With HSE06+D3, we obtain for CTe₂ (P4₂/mnm, tetragonal) (pressure: 0.5 GPa) a unit-cell parameter a of 6.851 Å, a lattice constant c of 4.632 Å, a ρ_calc of 4.082 g cm⁻³, an average nearest-neighbor distance ⟨d_NN⟩ of 1.895 Å, a shortest center-to-vertex distance in the Te coordination polyhedron of 1.895 Å and a first-shell Te bond distance (max.) of 1.895 Å.